Bi2 Ni1 Ru1 Ti2 (I-42d), -0.8% (001) biaxial strain
functional: DFT-r2SCAN
calculated minimum direct band gap: 0.658 eV

HfZrTi2Se8, sheet, -0.5% uniaxial strain in its plane, at right angles to a shortest lattice vector
functional: DFT-HSE06
calculated minimum direct band gap: 0.568 eV
E$_{strain}$: 0.264 meV/atom
uniaxial stress (tension positive): -0.370 N/m

F6 Na8 S1 (R-3), fixed Ag$_8$SF$_6$ cell
functional: DFT-HSE06
calculated minimum direct band gap: 4.122 eV

O3 S1 Zn4 (I-42m), uniaxial strain ∥ [110]: +0.8%
functional: DFT-PBEsol
calculated minimum direct band gap: 0.751 eV

Hg1 S2 Se2 Zn3 (Pmm2)
functional: DFT-HSE06
calculated minimum direct band gap: 1.635 eV
modulus of rigidity (Hill average): 26.70 GPa
VRH Young's modulus: 70.40 GPa
Poisson's ratio (Hill): 0.318
longitudinal wave velocity of the polycrystalline aggregate: 4.229 km s⁻¹
v$_t$ (polycrystal): 2.183 km s⁻¹

Ag2Sc2Te3Se (Pc), on the lattice of Ag2In2Te3Se
functional: DFT-HSE06
calculated minimum direct band gap: 2.574 eV

C$_{15}$H$_{10}$O$_2$ (P-1)
functional: HSE06+D3
calculated minimum direct band gap: 2.568 eV
directional harmonic mean hole mass ⟨1/m$_h$*⟩⁻¹: 2.379 mₑ

Ga4 S1 Se1 Te2 (Pm), uniaxial strain ∥ [010]: -1%
functional: HSE06+D3
calculated minimum direct band gap: 1.302 eV
E$_{strain}$: 0.771 meV/atom
applied uniaxial stress (σ > 0 for tension): -0.796 GPa

Bi1 H1 Sr1 Zn1 (P3m1)
functional: DFT-HSE06
calculated minimum direct band gap: 1.242 eV

Ca4 Ge1 Mg4 Si3 (I4mm), +1.5% (001) biaxial strain
functional: DFT-HSE06
calculated minimum direct band gap: 0.478 eV
E$_{strain}$: 3.565 meV/atom
mean in-plane normal stress in the tension-positive convention: 1.448 GPa

F8 Na2 U1 (I4/mmm)
functional: DFT-r2SCAN
calculated minimum direct band gap: 3.210 eV

C$_4$H$_8$N$_2$O$_3$ (P2$_1$), under 3 GPa pressure
functional: GW (G0W0@r2SCAN)
calculated minimum direct band gap: 7.570 eV

strontium metavanadate (P-31m)
functional: DFT-HSE06
calculated minimum direct band gap: 3.093 eV

O6 Sb2 Se1 (Ccce)
functional: DFT-HSE06
calculated minimum direct band gap: 2.545 eV
median energy of optical transitions: 6.864 eV

Al3 Ga1 In3 P7 (R3m), (0001) plane strained biaxially by +2%, remaining dimensions unchanged
functional: DFT-HSE06
calculated minimum direct band gap: 1.825 eV
E$_{strain}$: 10.24 meV/atom
mean in-plane normal stress in the tension-positive convention: 3.575 GPa

C10H4F3NO2S (P21/c)
functional: DD-r2SCANH
calculated minimum direct band gap: 5.501 eV